| Formula | Symmetry | Functional | Result |
|---|---|---|---|
| Sr12MgAg6 | Im-3 | r²SCAN | elastic constant C11 32.6 GPa; elastic constant C12 12.1 GPa; elastic constant C44 7.5 GPa |
| RhTiF6 | P-1 | r2SCAN+U | elastic constant C24 -14.4 GPa; elastic constant C25 11.4 GPa; elastic constant C26 -2.6 GPa; elastic constant C34 10.7 GPa; elastic constant C35 -7.2 GPa; elastic constant C36 -4.6 GPa |
| Ca5Ge2P6 | Pbam | r²SCAN | elastic constant C11 117 GPa; elastic constant C12 22.9 GPa; elastic constant C13 18.2 GPa; elastic constant C22 116 GPa; elastic constant C23 31.4 GPa; elastic constant C33 125 GPa |
| YHf4Rh5 | No. 123 | r²SCAN | elastic constant C11 185 GPa; elastic constant C12 165 GPa; elastic constant C13 113 GPa; elastic constant C33 277 GPa; elastic constant C44 40.8 GPa; elastic constant C66 55.6 GPa |